{"formula": "In6MoO12", "sg": "R-3", "xc": "r²SCAN", "modulus of rigidity (G) [GPa]": 80, "elastic modulus (E) [GPa]": 209}
{"formula": "Re2IrB6", "sg": "Cmcm", "xc": "r²SCAN", "modulus of rigidity (G) [GPa]": 242, "elastic modulus (E) [GPa]": 586}
{"formula": "GdFeNi2", "sg": "Cm", "xc": "r²SCAN", "modulus of rigidity (G) [GPa]": 55, "elastic modulus (E) [GPa]": 142}
{"formula": "NaInP2", "sg": "P-42_1m", "xc": "r²SCAN+rVV10", "modulus of rigidity (G) [GPa]": 18, "elastic modulus (E) [GPa]": 46}
{"formula": "PbTaS3", "sg": "Pnma", "xc": "r²SCAN", "modulus of rigidity (G) [GPa]": 19, "elastic modulus (E) [GPa]": 47}
{"formula": "Sc3Sb2S", "sg": "P-3m1", "xc": "r²SCAN", "modulus of rigidity (G) [GPa]": 48, "elastic modulus (E) [GPa]": 120}
{"formula": "V3B8", "sg": "C2/m", "xc": "r²SCAN", "modulus of rigidity (G) [GPa]": 250, "elastic modulus (E) [GPa]": 578}
{"formula": "ordered Hf0.5Ti0.5N", "sg": "R-3m", "xc": "r²SCAN", "modulus of rigidity (G) [GPa]": 179, "elastic modulus (E) [GPa]": 441}
{"formula": "MgCd2P2", "sg": "P-3m1", "xc": "r²SCAN+rVV10", "modulus of rigidity (G) [GPa]": 26, "elastic modulus (E) [GPa]": 69}
{"formula": "Co2Al2GeO8", "sg": "C2/m", "xc": "r²SCAN+U", "modulus of rigidity (G) [GPa]": 107, "elastic modulus (E) [GPa]": 272}
{"formula": "HfBeAs2", "sg": "P3m1", "xc": "r²SCAN+rVV10", "modulus of rigidity (G) [GPa]": 55, "elastic modulus (E) [GPa]": 137}
{"formula": "CaRh3CuZn", "sg": "P-6m2", "xc": "r²SCAN", "modulus of rigidity (G) [GPa]": 49, "elastic modulus (E) [GPa]": 132}
{"formula": "Cu4Mn13Al11Te32", "sg": "P-4", "xc": "r²SCAN+rVV10", "modulus of rigidity (G) [GPa]": 14, "elastic modulus (E) [GPa]": 38}
{"formula": "VGa3Sb4", "sg": "P-43m", "xc": "r²SCAN+rVV10", "modulus of rigidity (G) [GPa]": 25, "elastic modulus (E) [GPa]": 64}
{"formula": "wurtzite-stannite Cu2CdGeS4", "sg": "Pmn2_1", "xc": "r²SCAN", "modulus of rigidity (G) [GPa]": 30, "elastic modulus (E) [GPa]": 79}
{"formula": "TmIrTe", "sg": "F-43m", "xc": "r²SCAN+rVV10", "modulus of rigidity (G) [GPa]": 58, "elastic modulus (E) [GPa]": 151}
{"formula": "LiHfPdIn", "sg": "F-43m", "xc": "r²SCAN", "modulus of rigidity (G) [GPa]": 66, "elastic modulus (E) [GPa]": 166}
{"formula": "HfZr2B6", "sg": "R-3m", "xc": "r²SCAN+rVV10", "modulus of rigidity (G) [GPa]": 246, "elastic modulus (E) [GPa]": 556}
{"formula": "α-RuP4", "sg": "P2_1/c", "xc": "r²SCAN", "modulus of rigidity (G) [GPa]": 115, "elastic modulus (E) [GPa]": 277}
{"formula": "SnWO4", "sg": "Pnna", "xc": "r²SCAN+U", "modulus of rigidity (G) [GPa]": 45, "elastic modulus (E) [GPa]": 114}
{"formula": "LuCuO3", "sg": "P-1", "xc": "r²SCAN+U+rVV10", "modulus of rigidity (G) [GPa]": 67, "elastic modulus (E) [GPa]": 176}
{"formula": "Y3Sc2Al3O12 garnet", "xc": "r²SCAN", "modulus of rigidity (G) [GPa]": 92, "elastic modulus (E) [GPa]": 234}
{"formula": "Hf2BeGeTe", "sg": "P-6m2", "xc": "r²SCAN+rVV10", "modulus of rigidity (G) [GPa]": 88, "elastic modulus (E) [GPa]": 215}
{"formula": "Cs4Sr4(AsO3)3(BO3)", "sg": "R3", "xc": "r²SCAN", "modulus of rigidity (G) [GPa]": 12, "elastic modulus (E) [GPa]": 32}